Crystal & Symmetry & Case & Method & Density of states within about 0.4 eV of the Fermi level [states/eV per atom] \\
\hline
Si5 Sn1 & P-3m1, #164 & B_Si (site 4 of 5), 1 in 30 & r2SCAN meta-GGA & 0.068 \\